Computed values

Co₂Rb₂RhS₄ [Fmmm]; DFT (PBEsol) (remark: doubtful); hole mass (harmonic mean over directions): 3.591 m_e
W2S5O [I4/mmm]; SOGGA; volume: 22.5 Å³ per atom
Ag₂BaGeS₄ [I222], (001) slab, slab thickness = 8.0 Å; hybrid DFT (HSE06); ionization potential: 5.99 eV
Pb2ScBiO6 [R-3]; hybrid DFT (HSE06); volume: 14.1 Å³ per atom
Pb5CdS6 [C2/m]; hybrid DFT (HSE06); theoretical widest gap near the Fermi level: 1.355 eV; theoretical gap between filled and empty levels: 1.355 eV
Cu₅Sb [C2/m]; BEEF-vdW; density of states within about 0.4 eV of the Fermi level: 0.269 states/eV per atom
Nb2V3Rh [P63/mmc]; hybrid DFT (HSE06); density of states within about 0.4 eV of the Fermi level: 0.694 states/eV per atom
TiNb2C2 [C2/c], Si substituting for C, 1 in 12; SevenNet-0 (machine-learned potential); substitution energy: 2.39 eV
In2PSb [Ima2]; DFT (PBEsol); shear modulus (Hill average): 23.92 GPa; Young's modulus (Hill average): 62.19 GPa; Poisson's ratio (Hill average): 0.300; Vickers hardness (empirical estimate): 3.611 GPa; longitudinal speed of sound in a polycrystal: 3.965 km/s; transverse speed of sound in a polycrystal: 2.119 km/s
Ge₂LaRh [Cmcm], (001) slab, slab thickness = 4.3 Å; HISS; work function: 4.09 eV
CrFe₄MnPd₄Pt₂ [P-1]; PBEsol+DMFT; theoretical band gap: 0.00 eV
YCu2Si2 [I4/mmm], (100) surface, 5.9 Å film; hybrid DFT (HSE06) (remark: doubtful: it includes the strain energy of another functional's geometry); surface energy: 1.78 J/m²
CaF₆Mn [Fm-3m], (001) slab, slab thickness = 4.0 Å; DFT (r2SCAN); largest spin moment on one atom: 2.734 μB
ordered Ge₀.₇₅Si₀.₂₅ [P3], neutral Si-site vacancy (site 3 of 3), simulation box of 72 atoms; hybrid DFT (HSE06); theoretical widest gap near the Fermi level: 0.262 eV
Nb8Pd [I4/mmm], neutral Nb vacancy (8-fold site), 27-atom cell, Pd-rich; DFT (PBEsol); formation energy: 2.79 eV
CdSe₂Tl₂ [Pbam]; PET-MAD-S 1.6 (machine-learned potential); formation energy: -0.43 eV per atom
BeS₄Zn₃ [I-42m], (100) slab, slab thickness = 5.2 Å; hybrid DFT (HSE06); electron affinity: 5.00 eV
Ge₄Ni₃PtSr₂ [C222]; hybrid DFT (HSE06); density of states within about 0.4 eV of the Fermi level: 0.399 states/eV per atom
tetragonal GeO₂, Co-for-Ge substitution, 1 in every 8 substituted; DFT (r2SCAN); lattice constant a: 4.388 Å; lattice constant c: 2.875 Å; mean distance from the doped site to its 6 nearest neighbours: 1.872 Å; change in volume per atom: -0.865 %
Rb4Au2SbBi [Amm2], Cd substituting for Au, 1 in 8; DFT (PBEsol) (remark: doubtful); substitution energy: 0.79 eV
HfRu₂Si₂ [I4/mmm]; PET-OMAD-S (machine-learned potential); formation energy: -0.77 eV per atom
Hf₂IrNi₃Si₄ [P-4m2], vanadium-for-Hf substitution, 1 in every 8 substituted; DFT (r2SCAN); density of states within about 0.4 eV of the Fermi level: 0.331 states/eV per atom; spin polarisation near the Fermi level: 8.00 %; net spin moment of the cell: 1.707 μB; largest spin moment on one atom: 2.076 μB
AgCa₂ScTe₄ [P2/m], Cu-for-Ca substitution (site 2 of 2), 1 in every 8 substituted; PET-MAD-S 1.6 (machine-learned potential); substitution energy: 4.12 eV
CHf₂N₂Zr [Immm]; DFT (PBEsol) (remark: without LO-TO splitting); highest zone-center phonon frequency: 609 cm⁻¹
B₂Eu₃O₆ [R-3c]; hybrid DFT (HSE06); theoretical widest gap near the Fermi level: 2.441 eV; theoretical gap between filled and empty levels: 2.441 eV; largest spin moment on one atom: 6.835 μB
AuIrLa₃ [Cmcm], (110) slab, slab thickness = 11.9 Å; BEEF-vdW; work function: 3.03 eV
BiKSr [P6₃/mmc], (10-10) slab, slab thickness = 20.4 Å; DFT (r2SCAN); mean distance to the nearest neighbour: 3.415 Å; distance between the film's outermost nuclei: 18.82 Å; shortest distance between two atoms: 3.304 Å
BaMg2Ag2Ga2 [R-3m]; DFT (PBEsol); bulk modulus: 49 GPa
LaO₁₄Ta₂Y₅ [C2/m], dopants far apart; vdW-DF-C09 (remark: doubtful: it includes the strain energy of another functional's geometry); interaction energy of the pair (negative for attraction): -0.026 eV
CaIrSn, (100) film, about 11 Å thick (on the ordered crystal's own axes); WC; work function: 3.41 eV
BaAg2GaGe [P4/nmm]; HSEsol (remark: doubtful); density of states within about 0.2 eV of the Fermi level: 0.411 states/eV per atom
HfS₂ [R-3m], sheet, 1 monolayer; DFT (LDA); cleavage energy: 0.15 J/m²